| Compound | Space group | Case | Method | Remark | Formation energy [eV/atom] | experiment |
|---|---|---|---|---|---|---|
| ScInGaN3 | P3m1 | - | PW91 | doubtful: it includes the strain energy of another functional's geometry | -0.69 | - |
| W₂MoGeSi₅ | Cm | - | PET-OMat-S (machine-learned potential) | - | -0.30 | - |
| TaGeSi | C2 | - | PBEsol | - | -0.44 | - |
| ZrPtS₂Se₂ | Pm | 2D form, 1L | r²SCAN+rVV10 | doubtful: it includes the strain energy of another functional's geometry | -0.94 | - |
| TaTiRu2 | P4/mmm | - | PBE | - | -0.52 | - |
| AgAu | P6₃/mmc | - | LDA | - | -0.04 | Ag0.5Au0.5 (alloy, Fm-3m): formation enthalpy -0.95 kcal/mol (solid solution) |
| In4B2As3P3 | P1 | - | PBE+D4 | doubtful: it includes the strain energy of another functional's geometry | -0.04 | - |
| WMo₃S₈ | Pm | - | PBE | doubtful: it includes the strain energy of another functional's geometry | -0.92 | - |
| HfO₂ | Pca2₁ | - | LDA | doubtful: it includes the strain energy of another functional's geometry | -3.87 | HfO2 (phase not stated): formation enthalpy -266 kcal/mol (298 K) |
| Ga₃Al₃Sb₃Bi₂As | Cm | - | PBE | - | -0.12 | - |
| Na₂ZrMoO₆ | R3 | - | PBE | - | -2.41 | - |
| MgZn₃S₂Se₂ | Fmm2 | - | PBEsol | - | -0.87 | - |